Compound & Symmetry & System & Method & Remark & Result \\
\hline
amorphous In2O3 & - & O atom (neighbours In at 2.11 Å (which has 5 O), In at 2.14 Å (5 O), In at 2.33 Å (6 O), In at 2.39 Å (6 O); 2.53 Å from the defect) at an O vacancy (charge +2; the missing O was bonded to 3 In; nearest metals In at 2.3 Å, In at 2.3 Å, In at 2.6 Å, In at 3.0 Å and In at 3.5 Å), 1 eV broadening, energy scale calibrated to ZnO's measured peak & r2SCAN with a full core hole & not checked against measurements; a learned potential made the glass; includes a lasting rearrangement of the glass & oxygen K-edge photoabsorption cross section at peak 1 of 3 0.88 Mb; O K-edge absorption cross section at the 2nd of 3 peaks 0.75 Mb; oxygen K-edge X-ray absorption cross section at peak 3 of 3 0.52 Mb \\
Ga-Zn-O in the amorphous phase (Ga:Zn at. ratio 1:2) & - & O atom (neighbours Ga at 1.86 Å (which has 4 O), Ga at 1.88 Å (5 O), Zn at 1.96 Å (4 O)), defect-free, quenched sample 5, 1 eV broadening, energy scale calibrated to ZnO's measured peak & r2SCAN with a full core hole & such values missed their lab check; a learned potential made the glass & O K-edge onset energy (σ = 0.25 Mb) 532.52 eV; O K-edge XAS centroid (528–548 eV) 538.94 eV; E_peak (O K-edge XAS, peak 1 of 3) 534.7 eV; O K-edge absorption peak energy (2nd of 3 peaks) 536.7 eV; energy of the 3rd of 3 peaks in the O K-edge XAS spectrum 541.4 eV \\
gaseous RuF3(NH2) & - & name: amidotrifluororuthenium & binary-encounter-Bethe (BEB) theory on G0W0 levels//ωB97X-D3(BJ) & not checked against measurements; a ground state's spin is unsure & total electron impact ionisation cross-section at 100 eV 11.3 Å²; total electron impact ionisation cross-section at 200 eV 10.0 Å²; total electron impact ionisation cross-section at 500 eV 6.46 Å²; total electron impact ionisation cross-section at 1000 eV 4.07 Å² \\
titanium nitride (TiN) & No. 225 & one excess In atom, having taken the site of one Ti, which it pushed off & DFT-r2SCAN & - & Bader charge on In 1.71 e; magnetic moment on the In atom 0 Bohr magnetons; V_rel 27.9 Å3; closest In-N contact 2.19 Å \\
alpha-aluminum oxide & No. 167 & (Hf(Al)–O(i)) defect complex, charge +2, spin 1/2, about C1 symmetry, nucleus: Hf with 7 O at 1.98 to 2.45 Å, part of the defect, 2.45 Å from the atom with the most spin & DFT-HSE06 & - & spin density integrated over the atom's Voronoi cell -0.003 electrons; atomic d spin population ρd (PAW sphere) -0.002 electrons \\
N dangling bond (back-bonded to two Ga and one Al) with added F near the Al2O3/Al0.25Ga0.75N(0001) interface & - & 1.3 Å into the Al0.25Ga0.75N from interface 2, the N face, (000-1), of Al0.25Ga0.75N against Al2O3 & DFT-r2SCAN & one site in one model; shallow levels aren't counted; a lower structure may be missing; the passivant doesn't stay bonded at the defect; the defect moves or rebonds away from this site & stable defect charge at EF − EV = 0, with EV that of Al0.25Ga0.75N 0.00 e; stable charge state at the CBM of Al0.25Ga0.75N -2 e \\
Ir(111)-(2×2)-O (θ = 1/4, fcc sites) & - & C atom (bonded to 3 H and C) of intact adsorbed EtCOOH, coverage 0.98 per nm² & r2SCAN ΔSCF on r2SCAN+rVV10 geometries & its lab check passed, but had no case like this; at best metastable, as a reacted form is lower; the hole is probably overscreened in this small cell & BE(C 1s) relative to the Fermi edge with single-line experimental calibration 284.75 eV \\
Ga-Zn-O in the amorphous phase (Ga:Zn at. ratio 5:1) & - & Ga atom (bonded to 5 O; 2.82 Å from the defect) at interstitial H (charge -1; as a hydroxyl; nearest metals Zn at 2.5 Å, Ga at 2.5 Å, Ga at 2.5 Å, Ga at 2.6 Å and Ga at 2.8 Å) & DFT-r2SCAN & such values missed their lab check; a learned potential made the glass; metals trap two of the electrons; includes a lasting rearrangement of the glass & quadrupole interaction constant C_Q of the ⁷¹Ga nucleus -16.2 MHz; quadrupole asymmetry parameter η 0.77 \\
aluminum (Al) & No. 225 & He at a vacancy trap site, He next to 12 Al, including the vacancy's formation, He taken from He gas & RPBE on rescaled r2SCAN geometries & not checked against measurements & solution energy without ZPE correction 1.72 eV; impurity solution energy after r2SCAN zero-point correction 1.79 eV \\
reconstructed clean monoclinic HfO2(001) after O → 2 Br replacement at a density of 2.8 per nm² & - & recoil ejection of HfBr2 from the surface, kick along the outward normal to the group HfBr2 as a whole with ligands that it shared with its neighbours, which has 3 Hf-O and 2 Br-Hf bonds to the surface and whose Hf lies 2.47 Å below the highest atom, 1.06 nm² cell at 0 K, one trajectory after a recoil of 11.77 eV, the departing fragment being the kicked atoms with any ligands that hung on them, less any that have broken away & r2SCAN molecular dynamics & may be off, as the trajectory didn't conserve energy well & perpendicular kinetic energy of the ejecting fragment, t = 20.04 fs 10.17 eV; perpendicular kinetic energy of the ejecting fragment, t = 44.04 fs 7.16 eV; perpendicular kinetic energy of the ejecting fragment, t = 71.04 fs 4.71 eV; perpendicular kinetic energy of the ejecting fragment, t = 104.04 fs 3.19 eV; perpendicular kinetic energy of the ejecting fragment, t = 146.04 fs 1.86 eV; perpendicular kinetic energy of the ejecting fragment, t = 203.04 fs 0.89 eV \\
Zn2SnO4 (P4122) with Si replacing 12.5% of the Sn atoms, i.e. 1.5×10²¹ Si atoms per cm³ & - & periodic array of neutral dopants, at the undoped r2SCAN lattice, no spin-orbit coupling & TASK on r2SCAN geometries & not checked against measurements & dopant-induced VB edge shift (host-core reference) 0.027 eV; remaining spectral weight at the top of the valence band 95 %; Si character of the VBM 0.0 %; shift of the conduction band minimum on doping, referenced to the host atomic cores 0.045 eV; remaining spectral weight at the bottom of the conduction band 99 %; projection of the CBM state onto Si 1.1 % \\
otherwise clean GaP(110) & - & reaction H2(g) + CH3* → H* + CH4(g) (exchange with a surface group; the molecule's H atom bonds to the surface group's C atom, and the rest of the molecule stays on the surface) at a surface Ga atom, a neighbouring P bears H, 1.25 nm² cell & r2SCAN+rVV10 & its k-points omit Γ, so the gap may be too wide & highest occupied level of the slab relative to the vacuum level before the reaction -5.62 eV; lowest unoccupied eigenvalue of the slab prior to the step (E_vac = 0) -3.71 eV; energy of the slab's highest occupied state with respect to vacuum after reaction and desorption of any gaseous byproduct -5.75 eV \\
dehydrated amorphous SiO2 with strained, exposed Si sites and 1.4 free OH/nm² & - & N atom (bonded to 2 C and Si) of intact adsorbed SiH2(NEt2)2, coverage 0.69 per nm² & PBEsol ΔSCF on r2SCAN+rVV10 geometries & its lab check passed, but had no case like this; one small patch, and a learned potential made the glass; the surface is metastable, as it has a lower form; at best metastable, as a reacted form is lower & N 1s binding energy (referenced to the vacuum level of the adsorbate-free surface, calibrated to one measured line) 404.76 eV \\
In-Zn-O in the amorphous phase (In:Zn at. ratio 2:1) & - & In atom (bonded to 5 O; 3.56 Å from the defect) at an O vacancy holding one H (charge -1; as H on metal; the missing O was bonded to 2 In and 2 Zn; nearest metals Zn at 1.8 Å, In at 1.8 Å, Zn at 2.3 Å, In at 2.3 Å and Zn at 3.3 Å) & DFT-r2SCAN & not checked against measurements; a learned potential made the glass; the structure isn't a minimum in HSE06; it may ionize in a larger cell; metals trap two of the electrons, and in HSE06 such forms are almost never as stable as charge +1; without the cell's charged background, about 0.2 eV higher per unit of positive charge; with the core hole its sign may differ & In 1s binding energy shift without final-state effects, relative to the In average in the defect-free film -0.48 eV; initial-state ΔBE(In 1s) vs. the same atom without the defect 0.03 eV \\
HCOOH on unpassivated In0.5Ga0.5As(110) & - & coverage 0.69 per nm², intact & r2SCAN+rVV10 & the alloy is an ordered stand-in & deformation energy of the substrate 0.12 eV; adsorbate distortion energy 0.12 eV; E_int between the deformed adsorbate and surface -1.15 eV; E_ads,nl (nonlocal dispersion part of the adsorption energy) -0.18 eV; zero-point vibrational energy difference upon adsorption 0.03 eV; highest normal-mode wavenumber of the adsorbate in the harmonic approximation 3095 cm⁻¹ \\
amorphous Ga-Zn oxide (Ga:Zn = 2:1) & - & H atom (of a hydroxyl; nearest O at 0.971 and 2.19 Å; its O has Ga at 1.94 Å (which has 3 O), Zn at 2.10 Å (4 O), Zn at 2.12 Å (4 O)) at interstitial H (charge -1; as a hydroxyl; nearest metals Ga at 2.4 Å, Zn at 2.5 Å, Ga at 2.7 Å, Zn at 2.8 Å and Ga at 2.9 Å) & DFT-r2SCAN & such values missed their lab check, which had only other elements; a learned potential made the glass; metals trap two of the electrons; includes a lasting rearrangement of the glass & ²H quadrupole coupling C_Q (eQV_zz/h) 0.285 MHz; quadrupole asymmetry parameter η 0.06 \\
an O vacancy with 2 N in place of 2 O beside it near the interface of amorphous SiO2 on amorphous InGaZnO4 & - & 0.8 Å into the amorphous InGaZnO4 from interface 1 & DFT-HSE06 & one site in one model; a metastable level; involves a charge at which two N have bonded as N2 or its anion; includes a wider rearrangement of the stack; an unsure charge correction; this method missed its lab check & E(+6/+5) − EV, with EV of amorphous InGaZnO4 2.21 eV; E(+3/+2) − EV, with EV of amorphous InGaZnO4 2.05 eV \\
association equilibrium [Ga(C3H2O4)2(H2O)2]⁻ + C3H2O4²⁻ ⇌ [Ga(C3H2O4)3]³⁻ + 2 H2O in water & - & ligand, in any protonation state: malonate & PBE0-D3(BJ)/SMD//B3LYP-D4 with no outer waters & the same calculation in ωB97M-V/SMD missed its lab check; the method's mean absolute error on like measurements is 10.0 log units & binding constant expressed as log10 K at 25 °C 12.1 \\
TiO2(001) (anatase, hydroxylated, terminal OH at 4.7 nm⁻²) & - & N atom (in C6H18N3Zr; bonded to 2 C and Zr, and to Ti of the surface; one of 2 alike) of the adsorbed product of the step O-H* + Zr(NMe2)4 → O-Zr(NMe2)3* + HNMe2, coverage 0.78 per nm² & r2SCAN+rVV10 & the real surface's full reconstruction is left out; the product may have lower forms & shortest N–C bond length 1.46 Å; maximum bond distance r_max(N–C) 1.48 Å; d_N-Zr 2.36 Å; adsorbate–surface N–Ti bond length 2.11 Å; vertical distance above the highest heavy atom of the adsorbate-free surface 0.6 Å \\
nickel monoaluminide (NiAl) & No. 221 & vacancy-mediated scandium diffusion, on Al's site, paired with a vacancy of Al & PBEsol on r2SCAN geometries & the same calculation in r2SCAN missed its lab check; an upper bound & extrinsic diffusion activation energy (fixed vacancy concentration) 1.81 eV \\
monoclinic zirconium dioxide & No. 14 & (F(O)–Ti(Zr)) defect complex, charge -1, spin 1, on the O site with 3 Zr at a mean 2.09 Å, about C1 symmetry, nucleus: Ti with 6 O at 2.14 to 2.29 Å and 1 F at 2.20 Å, part of the defect and with the most spin & DFT-HSE06 & transition-metal guests' couplings missed their lab check; the orbital term is left out, and may be large & ⁴⁷Ti anisotropic hyperfine coupling b (A∥ = a + 2b) -2.52 MHz \\
GaMe3 adsorbed on β-Si3N4(0001) with 6.0 Cl and 6.0 NH per nm² & - & coverage 0.67 per nm², intact & r2SCAN+rVV10 & not checked against measurements; at best metastable, as a reacted form is lower in r2SCAN+rVV10 & energy of adsorption, negative when adsorption is favorable -0.37 eV \\
cerium-doped HfO2 in the polar Pca2_1 phase, Ce on 12.5% of cation sites & - & clamped to the polar phase's (001) plane at 0% biaxial strain, in its own lowest orientation, one quasi-random Hf28Ce4O64 cell & DFT-PBEsol & not checked against measurements & minimum pseudocubic lattice parameter 5.071 Å; intermediate pseudocubic lattice constant 5.103 Å; pseudocubic long-axis length 5.266 Å \\
CH3OH adsorbed on the Rh(211) surface with 1.7 preadsorbed acetylacetonate ligands per nm² & - & 1.78 nm² cell, acac: acetylacetonate & r2SCAN+rVV10//rev-vdW-DF2 & the same calculation in rev-vdW-DF2 missed its lab check on clean surfaces; the slab's lower magnetic state isn't used; the clean surface's cell may differ in width & coverage-induced change in adsorption energy from the clean surface (positive if weaker) -0.24 eV \\
wurtzite GaN & P63mc & Ca on Ga's site, charge +1, spin 1, about Cs symmetry, nucleus: Ga with 4 N at 1.93 to 1.95 Å, 4.68 Å from the atom with the most spin, mean of 2 alike & DFT-HSE06 & - & spin density integrated over the atom's Voronoi cell 0.003 electrons; PAW-sphere p spin population of the atom 0.004 electrons; atomic d spin population ρd (PAW sphere) 0.002 electrons \\
wurtzite aluminum nitride & - & Cr(Al) center, charge -1, spin 2, about C3v symmetry, nucleus: Cr with 4 N at 2.03 to 2.07 Å, part of the defect and with the most spin & r2SCAN on HSE06 geometries & not checked against measurements & ⁵³Cr quadrupolar coupling constant CQ -48.3 MHz \\
amorphous In-Ga-Zn oxide (In:Ga:Zn = 3:2:1) & - & O atom (bonded to 2 In and 1 Ga; 3.57 Å from the defect) at interstitial H (charge -1; as H on metal; nearest metals Ga at 1.7 Å, In at 2.1 Å, In at 2.1 Å, In at 2.9 Å and Ga at 3.2 Å) & LAK on r2SCAN geometries & such values missed their lab check; a learned potential made the glass; usually not the lowest form at this charge & nuclear quadrupole coupling constant C_Q of ¹⁷O 4.94 MHz \\
CH3CH(CH3)NCHCH3(a) → CH3CH(CH3)NCCH3(a) + H(a) on CoSi2(110)-Co/Si & - & - & optB88-vdW//rev-vdW-DF2 & the same calculation in rev-vdW-DF2 missed its lab check & reaction barrier measured from the adsorbed reactant 0.57 eV; ETS − E(gas-phase reactant) -1.27 eV \\
In-Zn-O in the amorphous phase (In:Zn at. ratio 1:1) & - & Zn atom (bonded to 4 O; 3.26 Å from the defect) at an O vacancy with one H 4.2 Å away (charge +1; as H on metal; the missing O was bonded to 3 In and 1 Zn; the metals nearest to the vacant site are In at 2.0 Å, In at 2.3 Å, In at 2.5 Å, Zn at 2.6 Å and Zn at 2.6 Å) & DFT-r2SCAN & not checked against measurements; a learned potential made the glass; without the cell's charged background, about 0.2 eV higher per unit of positive charge; with the core hole its sign may differ & Zn 1s binding energy shift without final-state effects, relative to the Zn average in the defect-free film 0.02 eV; initial-state ΔBE(Zn 1s) vs. the same atom without the defect 0.07 eV \\
diplatinum silicide (Pt2Si) & No. 139 & substrate-free layer, 1.29 nm thick, parallel to the (001) plane, 9 atomic layers, both faces Si-terminated & DFT-r2SCAN & - & optimized spacing between layers 1 and 2, counted from the top surface 1.394 Å; optimized spacing between layers 2 and 3, counted from the top surface 1.522 Å; optimized spacing between layers 3 and 4, counted from the top surface 1.507 Å \\
nickel monosilicide (NiSi) & No. 62 & interstitial H paired with As substituting for Si, MnP type structure, 96-site supercell, 2.61 Å apart, sharing 2 host neighbours, H beside 3 Ni and 2 Si & DFT-r2SCAN & - & excess relaxation volume of the pair over the two separated defects combined 0.1 Å3; largest shift in position of any host atom 0.17 Å; Bader charge on As -0.12 e; closest As-Ni contact 2.31 Å; off-center displacement of As 0.03 Å; Bader charge on H -0.32 e \\
interstitially incorporated Au in amorphous Ru70Ta30 & - & relaxed from the largest voids, mean over sites & PBEsol on r2SCAN geometries & the same calculation in r2SCAN missed its lab check; a learned potential made the glass; single hops understate the barrier to diffusion & lowest hopping barrier (single jump) 2.05 eV \\